DFT results

At the ωB97X-D3(BJ) level, the transition state of the gas-phase reaction Hf(CH3O)3Cp + Si(NH2)4 → Hf(CH3O)3(NH2) + Si(NH2)3(cyclo[CHCHCHCHCH]) (singlet path, step 1 of 2; second reactant: a molecular model of an amino group; surface modeled: silicon nitride) (remark: another of the model's groups binds in the highest saddle, which may lie too low) shows a Hf–C separation for the bond that undergoes scission in the reaction of 2.64 Å, a bond order (Mayer) of the Hf–C bond broken on going from reactants to products of 0.46, a Si–N separation for the bond that undergoes scission in the reaction of 1.86 Å, a bond order (Mayer) of the Si–N bond broken on going from reactants to products of 0.93, a Hf–N distance (bond formed in the reaction) of 2.28 Å and a MBO of the Hf–N bond that forms in the reaction of 0.55.
At the a mean-field microkinetic model on r2SCAN+rVV10//rev-vdW-DF2 (worse than guessing on published processes) level, the RhAl film grown by thermal ALD from successive RhF₆, AlCl₃ and H₂ exposures, in that order, on Al/Rh-terminated RhAl(110) (doses: 10 Pa for 2 s then 100 Pa for 10 s then 100 Pa for 10 s, with 5 s purges) (remark: this model missed its lab check; saturation is unsure, as dense layers rebuild the surface; self-limited growth, off the film's composition) shows a net per-cycle Al growth at 300 °C of -0.011 atoms/nm², a net per-cycle Rh growth at 300 °C of 2.2 atoms/nm², a net per-cycle Al growth at 400 °C of 0.00 atoms/nm² and a net per-cycle Rh growth at 400 °C of 2.5 atoms/nm².
According to r2SCAN+rVV10 on rev-vdW-DF2 geometries, an ordered monolayer of the thiol C6H5F9S (R-SH → RS* + H*, R = 1H,1H,2H,2H-perfluorohexyl, H* on a surface anion) on bare monoclinic HfO2(-111) (2.29 molecules per nm², 1 per cell) (remark: this kind of calculation missed its lab check; such changes were mostly too negative) has a coating-induced vacuum level shift without band bending of -0.49 eV.
According to rev-vdW-DF2//r2SCAN+rVV10, the reaction HF(g) → HF(surface, split or whole) on initially bare wurtzite ZnO(10-10), after adsorbing 6.0 HF per nm² (1.34 nm² cell) (remark: not checked against measurements; a rebuilt layer, which a real surface needn't reach) has a cumulative average reaction energy up to this coverage, starting from zero of -1.40 eV and a mean differential reaction energy over the coverage step from 4.5 per nm² to this coverage of -1.17 eV.